1. rhombohedral CaPbF6 (calcium hexafluoroplumbate(IV)) (space group R-3, rhombohedral): mBJ effective mass of electrons 2.15 m_0
2. orthorhombic Al2Cu3Ir (space group Cmmm, orthorhombic): optB88-vdW (remark: without LO-TO splitting) ω_max(Γ) 348 cm-1
3. trigonal SnLiRbCl6 (space group P312, trigonal): PET-OMat-S (machine-learned potential) formation energy from the elements -1.59 eV atom⁻¹
4. L10 PtV: WC average DOS within approximately ±0.2 eV of the Fermi level 0.700 states/eV per atom, average v_F 4.536 10⁵ m/s